DFT results

At the optB86b-vdW level, SnP2S (Pmn2_1, No. 31) shows a theoretical density of 4.15 g/cm³ and a formation energy ΔE_cp relative to the most competing phases of 59 meV per atom.